{"compound": "ordered AlAs0.5P0.5", "space_group": "P-4m2, no. 115", "system": "Al-site Sm, defect formation energy minimized over growth conditions", "method": "r2SCAN with HSE06 band edges", "formation energy with Fermi level at valence band top (charge +1) [eV]": 2.31, "formation energy with Fermi level at valence band top (charge 0) [eV]": 2.35, "formation energy with Fermi level at valence band top (charge -1) [eV]": 4.91}